{"compound": "sapphire (alumina)", "system": "interstitial tantalum atom (Ta_i), charge -1, spin 1, about C1 symmetry, nucleus: O with 4 Al at 1.83 to 1.98 Å, 3.28 Å from the atom with the most spin", "method": "DFT-HSE06", "remark": "this charge is never the stable one; the ground state is unsure", "smallest-magnitude principal value of the ¹⁷O hyperfine tensor [MHz]": -8.13, "¹⁷O HFC principal value Aii (second largest in magnitude) [MHz]": -8.22, "¹⁷O A-tensor eigenvalue of largest magnitude [MHz]": -12.7, "core spin-polarisation contribution to A_iso(¹⁷O) [MHz]": 0.88}